Computed values

Formula, Symmetry, Case, Functional, Remark, Result
Ti6CP5, P2/m, -, DFT-PBEsol, -, formation energy per atom -1.09 eV/atom
HgCs2S2, Pbam, -, PBE+D3(BJ), -, CBM effective mass 0.58 m_e
AgIn2, P6/mmm, -, LAK, doubtful, average DOS within approximately ±0.2 eV of the Fermi level 0.404 states/eV per atom
InAuCu2, F-43m, -, DFT-PBEsol, -, average DOS within approximately ±0.2 eV of the Fermi level 0.268 states/eV per atom; average v_F 12.70 10⁵ m/s
ZrGeSi, C2/c, -1.2% uniaxial strain along [001], DFT-PBEsol, -, average DOS within approximately ±0.2 eV of the Fermi level 0.319 states/eV per atom; strain energy per atom 2.233 meV per atom; uniaxial stress (tension positive) -3.518 GPa
ordered W0.5Mo0.5O2, Cm, -, PBE+D3(BJ), doubtful, CBM effective mass 0.65 m_e
NbCu3Se2S2, Cmm2, -, DFT-r2SCAN, -, density 4.850 g/cc; average distance from each atom to its closest neighbor 2.352 Å; cell parameter a 7.761 Å; b 8.009 Å; length of lattice vector c 5.570 Å; mean distance between the niobium site and the 4 closest atoms 2.376 Å
Zn3S2Se, I-4m2, "-1.5% biaxial strain in the (001) plane, other dimensions held", GLLB-SC, -, hole effective mass (harmonic mean over directions) 0.376 m_e
cubic pyrochlore Nb2Cd2O7, -, -, DFT-r2SCAN, -, calculated lowest direct band-gap energy E_dir 3.041 eV
BiCuNF, P3m1, -, MS2, -, V/N 16.5 Å³/atom
Al8Ni3RbO17, R3m, -, PBE+U, -, cell parameter a 5.688 Å; length of lattice vector c 35.05 Å
TlCN2, P6_3/mmc, -, PET-OMAD-S (machine-learned potential), -, Hill-averaged shear modulus G_H 13.25 GPa; E_Hill 36.14 GPa; elastic tensor component C11 52.85 GPa; elastic tensor component C12 32.97 GPa; elastic tensor component C13 35.18 GPa; elastic tensor component C33 104.2 GPa
SnHfSe4, P-3m1, on the lattice of SnGeSe4, PBE+D3(BJ), -, average distance from each atom to its closest neighbor 2.680 Å; mean distance between the hafnium site and the 6 closest atoms 2.668 Å
CoO2, -, sheet, DFT-r2SCAN, -, net spin moment 0.33 μB per atom
NiCo3SiGe, P3m1, -, SevenNet-0 (machine-learned potential), -, compression modulus 193 GPa
GaB2N2P, P3m1, at 5 GPa, PW91, -, CBM effective mass 0.40 m_e
Pd2BaP2, P4/mmm, at 2 GPa, DFT-PBE, -, V/N 20.4 Å³/atom
ordered Hf0.25Zr0.75S2, P4/mmm, at 5 GPa, PET-OMAD-S (machine-learned potential), -, V/N 18.7 Å³/atom
Si4CSn3, Pm, -, TPSS, doubtful: it includes the strain energy of another functional's geometry, formation energy per atom 0.31 eV/atom
AlB5N3P3, Amm2, -, GFN1-xTB (tight binding), doubtful: it relaxed to a cell whose proportions differ from the given one's by over 8%, average DOS within approximately ±0.4 eV of the Fermi level 0.232 states/eV per atom
B6N5P, Cm, +0.8% biaxial strain in the (001) plane, rev-vdW-DF2, -, mean in-plane stress (negative in compression) 4.031 GPa
NiPdGeSi, Pmn2_1, -1% biaxial strain in the (001) plane, MACE-MPA-0 (machine-learned potential), -, strain energy per atom 1.718 meV per atom; mean in-plane stress (negative in compression) -1.959 GPa
Ga5Cr2V2Er2, Ibam, -, DFT-PBE, -, cell parameter a 8.167 Å; b 17.28 Å; length of lattice vector c 5.147 Å
ordered Hf0.5Ti0.5B, P2_1/m, +1% biaxial strain in the (001) plane, DFT-PBE, -, V/N 12.1 Å³/atom
FeAs2F12, I-42d, -, DFT-r2SCAN, -, maximum local spin moment 3.750 Bohr magnetons
MgCdSn4O6, P3m1, on the lattice of MgCdZn4O6, DFT-PBEsol, -, average distance from each atom to its closest neighbor 2.030 Å; mean distance between the tin site and the 4 closest atoms 2.135 Å
MnCuF6, P4_2nm, -, PBE+U, -, maximum local spin moment 3.210 Bohr magnetons
FeAlO3, R-3, -, PBE+U, -, cell parameter a 4.957 Å; length of lattice vector c 13.58 Å
RbLuF4, R-3m, -, PET-MAD-S 1.6 (machine-learned potential), -, Hill-averaged shear modulus G_H 27.55 GPa; E_Hill 71.55 GPa; elastic tensor component C11 100.2 GPa; elastic tensor component C12 54.06 GPa; elastic tensor component C13 34.38 GPa; elastic tensor component C33 90.98 GPa
ScLuY2O6, R3, R3 order with 50% unlike pairs, DFT-PBE, -, energy per atom referenced to the R3-ordered phase with 100% unlike pairs 11.14 meV per atom
ScAsGa4Al2N8, I-4m2, -, DFT-PBE, -, V/N 12.3 Å³/atom
Al3NP2, P3m1, -3% biaxial strain in the (0001) plane, DFT-PBE, -, V/N 16.4 Å³/atom